Simulation summary

We ran hybrid DFT (HSE06) on neutral $\mathrm{V_{Zn}}$ (site 3 of 4) in Zn$_8$Cu$_4$Ag (space group C2/m) (26-atom cell, from the pure elements) (remark: doubtful: it includes the strain energy of another functional's geometry) and found that its energy of formation is 1.12 eV.
When the (110) surface of Ti3NbFe2 (space group P4/mmm) (8.3 Å film) is calculated with DFT (r2SCAN), the surface energy σ is 2.45 J/m².
When a two-dimensional structure of Li$_2$TeCl$_6$ (space group P$\bar{3}$1m) (1 layer) is calculated with PBEsol+D3(BJ), the computed E$_g$^dir is 3.103 eV.
We ran DFT (r2SCAN) on InPd$_7$Sb$_2$(100) surface (space group I4/mmm) (6.0 Å film) and found that its density of states within about 0.2 eV of the Fermi energy is 0.386 states/eV per atom.